Simulation summary

MoSi2 (space group I4/mmm, No. 139), C11b structure, (011)[100] shear, all other stress components relaxed by r2SCAN meta-GGA (remark: past the first instability in r2SCAN) → distance between the Mo-Si neighbours that the load stretches most (at 17.5% shear strain) 2.934 Å, distance between the Mo-Si neighbours that the load stretches most (at 19.2% shear strain) 3.004 Å, distance between the Mo-Si neighbours that the load stretches most (at 21% shear strain) 3.089 Å